Simulation summary

ordered ZnSe0.75S0.25 (R3m, no. 160) | perturbation theory (r²SCAN) | high-frequency dielectric constant used as input to AMSET: 6.1
sigma-nickel pyrophosphate, temperature: 300 | HSE06 hybrid DFT | proportion of heat-carrying phonon scattering due to 4-phonon interactions at room temperature (Peierls-Boltzmann equation, HSE06 hybrid functional): 17.0 % | Λ_50 at room temperature (phonon BTE, HSE06): 14.8 nm
ZnTi2N MAX phase | DFT (PBEsol) | mean atomic volume: 12.8 Å³/atom
WTlSbO6 (Ima2, no. 46) | r²SCAN+rVV10 with the gap of HSE06, with independent particles | largest principal refractive index in the long-wavelength limit: 2.11 | oscillator energy in the single-oscillator model of refractive index dispersion: 7.6 eV
NiNa3O3 (P-1, no. 2) | Boltzmann equation in r²SCAN+U (remark: without scattering by spins) | ratio of κ_ph along the most conductive direction to that along the least conductive (300 K, Boltzmann equation, r²SCAN+U): 1.25 | κ_lat along the lowest-conductivity axis (T = 300 K, BTE, r²SCAN+U): 2.40 W m-1 K-1 | mean phonon thermal conductivity κ_ph at room temperature calculated using r2SCAN with a Hubbard U correction: 2.72 W m-1 K-1
ordered Cd0.8Zn0.2Te (R3m, no. 160) | G0W0 with spin-orbit coupling | calculated energy gap: 1.52 eV; vs measured: Cd0.8Zn0.2Te (alloy, F-43m): optical gap 1.57 eV (300 K, transmission cut-on energy, optical transmission)
LuAP perovskite | an optimally tuned hybrid with spin-orbit coupling | calculated energy gap: 8.98 eV
SnPdS (P213, no. 198) | Meep, on r²SCAN with the gap of HSE06 | WGP extinction ratio at 248 nm: 25.1 dB | transmission of the wire grid at 248 nm: 45 %
trirutile copper(II) tantalate | r2SCAN meta-GGA | mean atomic volume: 11.3 Å³/atom
CdBeSi2Sb4 (I-4, no. 82) | r2SCAN meta-GGA | r2SCAN phonon thermal conductivity in the a direction at room temperature from Boltzmann transport theory: 16.13 W m-1 K-1 | lattice thermal conductivity along the b axis at room temperature (BTE, r2SCAN): 16.13 W m-1 K-1 | c-axis κ_lat at room temperature from first-principles Boltzmann transport (r²SCAN): 12.55 W m-1 K-1 | phonon mean free path at 50% cumulative lattice thermal conductivity at room temperature (BTE, r2SCAN): 309.6 nm | direction-averaged phonon thermal conductivity of the isotopically pure crystal at room temperature from the Boltzmann transport equation with r2SCAN: 15.40 W m-1 K-1 | r2SCAN BTE 4ph share of heat-carrying phonon scattering at room temperature: 11.8 %
(20-21) HgCs6O2 surface (P-31m, no. 162) | r²SCAN+rVV10 | work function Φ: 1.78 eV
stannite ZnCu2SiTe4 | r2SCAN meta-GGA | calculated density: 5.71 g/cc | energy above the lowest-energy combination of other phases: 12 meV atom⁻¹ | cohesive energy per atom: 3.11 eV/atom; vs measured: density 5.77 g/cm³ (stannite, 300 K, X-ray)